- clean (100) surface of germanium with p(2×2) ordering of buckled dimers, C atom (bonded to 3 H and N; one of 6 alike) of intact adsorbed HfCp(NMe2)3, coverage 0.78 per nm²: r²SCAN+rVV10 (remark: partly dissociated, with a bond stretched by over 18%) shortest bond length C-H 1.09 Å, longest bond length C-H 1.10 Å, bond length C-N 1.49 Å, height above the adsorbate-free surface's top heavy atom 0.9 Å